Calculated properties

Formula	Symmetry	System	Theory	Remark	Result
KOsF6	R-3	neutral F vacancy, 24-atom cell	DSH	-	calculated widest gap near the Fermi level 4.663 eV; calculated gap between filled and empty levels 4.663 eV; net spin moment of the cell 8 μB; largest spin moment on one atom 2.524 μB
ZnCd5S3Se3	P3m1	V_Cd (q = 0) (site 2 of 5), 36 atoms/cell	r2SCAN meta-GGA	doubtful: the moment doesn't fit the electron count, so bands are partly filled on this k-mesh	calculated widest gap near the Fermi level 0.902 eV; calculated gap between filled and empty levels 0.000 eV